Computed values

Crystal & Space group & System & Method & Mean distance from V to its 4 nearest neighbours [Å] & Mean distance from Nb to its 4 nearest neighbours [Å] \\
\hline
In2NbVO8 & C2/m & 2 + 2 superlattice & r2SCAN & 1.729 & 1.848 \\